{"compound": "Na2Cs2OAt2", "space_group": "No. 139", "method": "GGA-PBEsol", "shear modulus (Hill average) [GPa]": 4.87, "Young's modulus (Hill average) [GPa]": 12.95, "elastic constant C11 [GPa]": 24.32, "elastic constant C12 [GPa]": 22.09, "elastic constant C13 [GPa]": 2.75}
{"compound": "SrTiF6", "space_group": "Fm-3m", "method": "HSE", "theoretical band gap [eV]": 7.16}
{"compound": "In5N4P", "space_group": "No. 160", "system": "at 20 GPa", "method": "GGA-PBEsol", "density of states within about 0.2 eV of the Fermi level [states/eV per atom]": 0.058}
{"compound": "Zn3Cd2S2Te3", "space_group": "No. 160", "system": "+1.6% biaxial strain in the (0001) plane", "method": "PET-OMat-S+D3(BJ) (machine-learned potential)", "volume [Å³/atom]": 27.5}